First-principles data

RPBE gives the (102) surface of In3GaSb4 (I-42m) (remark: relaxed again to a volume 9% larger than its try's) an Ead of H using RPBE of 0.79 eV.
RPBE predicts that W4Mo3 (I4/mmm) has an Ead of H using RPBE of -0.67 eV, an Ead of N using RPBE of -1.66 eV and a difference in energy of adsorption (H minus N) at the GGA-RPBE level of 0.99 eV.
RPBE gives Ti₃SnO₈ (P2/m) an Ead of H using RPBE of 0.07 eV.
RPBE predicts that the (112̄) surface plane of Mn₅Si (C2/m) (remark: relaxed again to a b axis 12% shorter than its try's) has an Ead of H using RPBE of -0.69 eV, an Ead of N using RPBE of -0.95 eV and a difference in energy of adsorption (H minus N) at the GGA-RPBE level of 0.259 eV.
RPBE predicts that the (103) surface plane of LaCu₂Al₅ (Immm) has an Ead of H using RPBE of -0.11 eV.
RPBE predicts that the (100) surface plane of NiPd₂Te₂ (Ibam) (slab: large) has an Ead of H using RPBE of -0.55 eV, a RPBE-calculated adsorption energy E_ads for OOH of 2.77 eV and a RPBE adsorption energy of H relative to that of OOH of -3.32 eV.
RPBE predicts that Pt3Ge2 (Pnma) has an Ead of H using RPBE of -0.21 eV.
RPBE gives the (101) surface plane of La₃ZnO (Imma) an Ead of H using RPBE of -0.61 eV.
RPBE predicts that the (201̄) surface plane of Cu₂ZnSiTe₂Se₂ (C2) has an Ead of H using RPBE of 0.18 eV.
RPBE predicts that the (001) surface plane of NaNi₅Ge₃ (Cmcm) has an Ead of H using RPBE of -0.56 eV, an Ead of S using RPBE of -1.92 eV and a difference in energy of adsorption (H minus S) at the GGA-RPBE level of 1.36 eV.
RPBE predicts that the (101̄0) surface plane of SmCo₄B (P6/mmm) has an Ead of H using RPBE of -0.82 eV, an Ead of S using RPBE of -3.023 eV and a difference in energy of adsorption (H minus S) at the GGA-RPBE level of 2.20 eV.
RPBE predicts that the (210) surface plane of TmPt (Pnma) (slab: large) has an Ead of H using RPBE of -0.32 eV, a RPBE-calculated adsorption energy E_ads for CO of -0.751 eV and a RPBE adsorption energy of H relative to that of CO of 0.43 eV.
RPBE gives Ta8Ru (R-3) (slab: large) an Ead of H using RPBE of -0.88 eV, an Ead of N using RPBE of -2.68 eV and a difference in energy of adsorption (H minus N) at the GGA-RPBE level of 1.801 eV.
RPBE predicts that the (110) surface plane of L21 Co₂TiAl has an Ead of H using RPBE of -0.799 eV.
RPBE predicts that the (101̄0) surface plane of CaNd₅Mg₃ (P6₃/mcm) has an Ead of H using RPBE of -0.86 eV, a RPBE-calculated adsorption energy E_ads for OH of -2.29 eV and a RPBE adsorption energy of H relative to that of OH of 1.43 eV.
RPBE predicts that the (100) surface plane of ordered Zr₀.₅Ti₂.₅N₂ (C2/m) has an Ead of H using RPBE of -0.754 eV.
RPBE gives the (110) surface plane of Ti₂Pt (I4/mmm) an Ead of H using RPBE of -0.72 eV, an Ead of S using RPBE of -2.88 eV and a difference in energy of adsorption (H minus S) at the GGA-RPBE level of 2.16 eV.
RPBE gives the (022̄1) surface plane of LaMg₂Ni₉ (R3̄m) an Ead of H using RPBE of -0.637 eV, a RPBE-calculated adsorption energy E_ads for CO of -2.04 eV and a RPBE adsorption energy of H relative to that of CO of 1.41 eV.
RPBE gives the (001) surface of Ta6Mo5Fe (Immm) an Ead of H using RPBE of -0.80 eV.
RPBE gives the (100) surface plane of ordered Mg₀.₂₅Hg₀.₇₅S (P4̄3m) an Ead of H using RPBE of 0.93 eV.
RPBE predicts that the (111) surface plane of Zr₄Ru₇Ge₆ (Im3̄m) has an Ead of H using RPBE of -0.73 eV, a RPBE-calculated adsorption energy E_ads for NH₂ of -0.70 eV and a RPBE adsorption energy of H relative to that of NH₂ of -0.03 eV.
RPBE gives the (211) surface of LaMg4Ni2 (P42/mnm) an Ead of H using RPBE of -0.56 eV, an Ead of S using RPBE of -2.35 eV and a difference in energy of adsorption (H minus S) at the GGA-RPBE level of 1.79 eV.
RPBE predicts that the (010) surface plane of bismuth nickelate (BiNiO₃) (P2₁/c) has an Ead of H using RPBE of -1.53 eV, a RPBE-calculated adsorption energy E_ads for CH₃ of -0.21 eV and a RPBE adsorption energy of H relative to that of CH₃ of -1.32 eV.
RPBE gives the (001) surface plane of Zr₄RhAg (P4/mmm) (slab: large) an Ead of H using RPBE of -0.696 eV.